Computed values

crystal, case, theory, remark, "reaction energy (from the free gas and the empty glass, negative if favourable) [eV]"
amorphous-phase WO3, "reaction W-O + NH3 → W-NH2 + H-O of one molecule with one W-O bond, at one 1.7 Å bond picked as typical, with the attacked W bonded to 5 O, and the leaving O to 1 W", r²SCAN on r²SCAN+rVV10 geometries, "the same calculation in r2SCAN+rVV10 missed its lab check on reaction energies; a learned potential made the glass; its cells are open ones, with large voids; the search is unsure in glasses with a metal; the attacked bond doesn't fully break", -0.24